Computed values

Cu$_2$GeSeS$_2$ [Cmc2$_1$, #36], (1 0 0) face by r2SCAN -> surface energy γ 0.32 J/m^2
Zr$_3$AlO [Cmcm, #63], (0 1 0) face by r²SCAN+rVV10 -> surface energy γ 1.83 J/m^2
ZrTe$_3$ [P2$_1$/m, #11], (0 0 1) face by r²SCAN+rVV10 -> surface energy γ 0.20 J/m^2
SrAuIn [Pnma, #62], (1 0 0) face by r2SCAN -> surface energy γ 0.82 J/m^2
LaIr2Si2 [I4/mmm], (103) surface by PBEsol -> surface energy γ 1.71 J/m^2
ordered SnTe$_{0.0625}$S$_{1.9375}$ [R3m, #160], (01$\bar{1}$2) face by r2SCAN -> surface energy γ 0.42 J/m^2
Ge$_2$Sb$_2$Se$_5$ [P$\bar{3}$m1, #164], (0001) face by r²SCAN+rVV10 -> surface energy γ 0.16 J/m^2
MnPtAl [P6$_3$/mmc, #194], (10$\bar{1}$2) face by r2SCAN -> surface energy γ 1.55 J/m^2
BaSrZrNbO6 [F-43m], (100) surface by r²SCAN+rVV10 -> surface energy γ 1.39 J/m^2
BiMnO(AsO4) [P-1], (100) surface by r²SCAN+U -> surface energy γ 0.48 J/m^2
Ag$_{16}$Al$_{16}$Te$_7$Se$_{24}$S [C2, #5], (2 0 1) face by r2SCAN -> surface energy γ 0.43 J/m^2
LaZn$_3$As$_3$ [Pnma, #62], (1 1 2) face by r²SCAN+D4 -> surface energy γ 0.78 J/m^2